Simulation summary

Q: What does HSE06+D3 give for CdTe in R3m?
A: The calculated minimum direct energy gap is 1.70 eV, the ρ is 5.95 g/cc and the decomposition energy (negative if stable) is -247 meV/atom.
Measurements on CdTe (F-43m) find a band gap of 1.47 eV (direct) and a density of 5.85 g/cm³ (300 K).

Task: estimate the r2SCAN+rVV10 result for HfNbONS2 in R3m.
Answer: shear modulus of elasticity 37 GPa and elastic modulus (E) 92 GPa

Task: estimate the r2SCAN+rVV10 result for GeSbSe in C2/m, no. 12.
Answer: shear modulus of elasticity 15 GPa and elastic modulus (E) 38 GPa

Task: estimate the r²SCAN result for VFeNi$_2$B$_3$ in Pnma, no. 62.
Answer: maximum magnetic moment on an individual atom 1.94 μ_B, saturation magnetic polarisation J$_s$ 0.00 T, unsigned degree of spin polarisation at E$_F$ 0.00 % and FM stabilisation energy against the most favourable competing order -15.3 meV per magnetic atom

Q: What does HSEsol give for Li$_2$Ti$_3$Pd$_2$CuIn$_3$ in I$\bar{4}$m2, no. 119?
A: The V/N is 16.0 Å³/atom.

Q: What does Boltzmann equation in r2SCAN+rVV10 give for Ag$_2$InGaTe$_4$ in I$\bar{4}$, no. 82 (temperature: 300)?
A: The orientation-averaged phonon thermal conductivity at 300 K from r²SCAN Boltzmann transport calculations is 1.47 W/(m K), the lattice thermal conductivity along the least conductive direction at 300 K (BTE, r2SCAN) is 1.46 W/(m K), the max-to-min anisotropy ratio of the phonon thermal conductivity at 300 K from r²SCAN BTE calculations is 1.02, the mean relative spectral width of the phonon modes at 300 K from Boltzmann transport theory at the r²SCAN level is 4.30 % and the fractional contribution of intermode tunnelling to κ$_{ph}$ at T = 300 K from the phonon Boltzmann equation in r2SCAN is 6.00 %.

Q: What does HSE06 give for gallium(III) sulfide in R$\bar{3}$m, no. 166?
A: The HSE06 max(⟨m$_e$*⟩, ⟨m$_h$*⟩) is 0.77 m_0 and the directional contrast between electrons and holes in HSE06 is 12.0.

Q: What does r²SCAN give for silver diphosphide in P2$_1$/c, no. 14?
A: The net magnetic moment μ is 0.00 μB/atom.